1. tetragonal ordered Ta₀.₅Nb₀.₅TiAl₂ [I4/mmm, #139]: r2SCAN+SOC density of electronic states g(E) within roughly 0.4 eV on either side of the Fermi level 0.618 states/eV per atom
2. orthorhombic In₅N₂As₃ [Imm2, #44], S_As (site 1 of 2), on 1 of 9 sublattice sites: WC density of electronic states g(E) within roughly 0.4 eV on either side of the Fermi level 0.135 states/eV per atom
3. Ba2Pt5Ga4 [Fmmm], neutral Pt vacancy (site 1 of 3), 33-atom cell: DFT-HSE06 density of electronic states g(E) within roughly 0.4 eV on either side of the Fermi level 0.338 states/eV per atom
4. tetragonal Mg₂Rh₂Si [P4/mbm, #127], Mg_Si⁰, supercell size: 40 atoms: BEEF-vdW density of electronic states g(E) within roughly 0.4 eV on either side of the Fermi level 0.365 states/eV per atom
5. monoclinic Ti₃V₂C₅ [C2/m, #12], neutral antisite vanadium on the Ti sublattice (site 2 of 2), supercell size: 30 atoms: DFT-PBEsol density of electronic states g(E) within roughly 0.4 eV on either side of the Fermi level 0.377 states/eV per atom
6. D019 Ti3In [P63/mmc]: DFT (LDA) density of electronic states g(E) within roughly 0.4 eV on either side of the Fermi level 1.213 states/eV per atom
7. orthorhombic ScHfPt₄Si₂ [Amm2, #38], Hf_Pt⁰ (site 2 of 2), supercell size: 32 atoms: HSE12s density of electronic states g(E) within roughly 0.4 eV on either side of the Fermi level 0.271 states/eV per atom
8. tetragonal SrNi₂Si₂ [I4/mmm, #139]: DFT-r2SCAN density of electronic states g(E) within roughly 0.4 eV on either side of the Fermi level 0.570 states/eV per atom
9. orthorhombic MnFe₃Ni₈ [F222, #22], Mn_Fe⁰ (next to 12 Ni), supercell size: 36 atoms: DFT-r2SCAN density of electronic states g(E) within roughly 0.4 eV on either side of the Fermi level 0.676 states/eV per atom, spin polarization ratio near the Fermi energy -56.27 %, total magnetic moment per cell 53.42 Bohr magnetons, maximum site-projected spin moment 3.545 Bohr magnetons
10. Mo3ReS6Te2 [P1], I substituting for S (site 6 of 6), 1 in 12: HSE06+D3(BJ) (remark: doubtful: a missing or small moment may come from starting with too little spin, or none) density of electronic states g(E) within roughly 0.4 eV on either side of the Fermi level 0.181 states/eV per atom
11. tetragonal Zr₄PtAg [P4/mmm, #123], Ni_Pt, on 1 of 4 sublattice sites: DFT-r2SCAN density of electronic states g(E) within roughly 0.4 eV on either side of the Fermi level 0.602 states/eV per atom
12. cubic BaCuSi [P2₁3, #198], Cu_Si⁰, supercell size: 24 atoms: DFT-HSE06 density of electronic states g(E) within roughly 0.4 eV on either side of the Fermi level 0.390 states/eV per atom
13. Sr4Zn3Si [Pmm2], neutral Zn vacancy (site 2 of 3), 32-atom cell: DFT-HSE06 density of electronic states g(E) within roughly 0.4 eV on either side of the Fermi level 0.626 states/eV per atom
14. tetragonal Sr₈Pd₅Au [I4̄, #82], Ca_Sr (next to 1 Au and 2 Pd), on 1 of 16 sublattice sites: DFT-HSE06 density of electronic states g(E) within roughly 0.4 eV on either side of the Fermi level 0.420 states/eV per atom
15. orthorhombic VCoGe [Pnma, #62]: BEEF-vdW density of electronic states g(E) within roughly 0.4 eV on either side of the Fermi level 0.911 states/eV per atom
16. trigonal In₂Se [P3̄m1, #164], Pb_In, on 1 of 18 sublattice sites: DFT-PBEsol density of electronic states g(E) within roughly 0.4 eV on either side of the Fermi level 0.344 states/eV per atom